r2SCAN run on Ba2NpZrO6 in C2/m finished: electron density-of-states effective mass = 32 m_e, effective density of states in the conduction band at room temperature = 4.5e+21 cm⁻³, energy of the next same-spin conduction band above the lowest conduction band = 0.17 eV, effective mass of holes = 13 m_e, mh* (DOS) = 16 m_e, hole effective density of states (Nv) at room temperature = 1.5e+21 cm⁻³
r2SCAN + spin-orbit coupling run on rhombohedral Ca3CoScO6 in No. 167 finished: spin splitting of the valence band = 0.00 meV, spin-splitting coefficient αVB = 0.00 eV Å, conduction-band spin splitting = 0.00 meV, conduction-band spin-splitting coefficient α = 0.00 eV Å
r2SCAN run on Ni3Cu4Au2 in C2/m finished: volume per atom = 12.5 Å^3/atom
r2SCAN+U run on Li3V5O10 in P-1 finished: average QTAIM charge of Li = 0.91 e, average QTAIM charge of V = 2.02 e, average QTAIM charge of O = -1.28 e
r2SCAN+rVV10 run on monoclinic Y6PTe5 in No. 12 finished: L* (CIELAB colour) = 53, CIE a* = 9, colour coordinate b* = 4, colour coordinate C* (CIELAB) = 9
r2SCAN+rVV10 run on orthorhombic Rb2CaSe2 in No. 72 finished: energy above the convex hull = 77 meV per atom, E_coh per atom = 3.47 eV per atom, density = 3.25 g/cm³
r2SCAN+rVV10 run on orthorhombic SrCuSn2Se4 in No. 63 finished: electron occupation of the 3d subshell per copper atom = 9.8, mean energy of the filled copper 3d states measured from the Fermi level = -2.08 eV, electron occupation of the 5s subshell per tin atom = 1.8, mean energy of the filled tin 5s states measured from the Fermi level = -6.02 eV, electron occupation of the 5p subshell per tin atom = 1.8, electron occupation of the 4p subshell per selenium atom = 4.8
r2SCAN+rVV10 run on monoclinic C4H8N10O4 in No. 14 finished: shear modulus = 11.6 GPa, E-modulus = 29.9 GPa, Poisson's ratio σ = 0.29, density = 1.79 g/cm³, hydrostatic bulk modulus = 17.1 GPa, AU = 6.8